Calculated properties

r2SCAN+rVV10 gives Pd2 cluster on H-terminated Si(111) (one H per top Si atom) (lowest form found, including any reaction with the surface) (remark: this method missed its lab check; it reacts with the surface, and a lower structure may well be missing; this method wrongly makes the bulk metal magnetic) an E_form per atom (vs. bulk metal) of 0.84 eV.
RPBE gives Pd_5/NH-TiN(111) (full NH layer on the next N sites) (lowest form found, unreacted with the surface) (remark: the same calculation in r2SCAN+rVV10 missed its lab check; a lower flat form between the capping groups may have been missed; this method wrongly makes the bulk metal magnetic; a cluster changed between flat and heaped in this method; an idealized termination) an E_form per atom (vs. bulk metal) of 1.49 eV.
rev-vdW-DF2 predicts that Ni2 cluster adsorbed on the clean (-111) surface of monoclinic HfO2 (lowest form found, unreacted with the surface) (remark: the same calculation in r2SCAN+rVV10 missed its lab check) has an E_form per atom (vs. bulk metal) of 2.02 eV.
r2SCAN+rVV10 gives Co_6 on α-cristobalite SiO2(101) with 4.9 F/nm² (lowest form found, unreacted with the surface) (remark: this method missed its lab check; the reference is hcp Co, though this method puts fcc lower) an E_form per atom (vs. bulk metal) of 2.32 eV.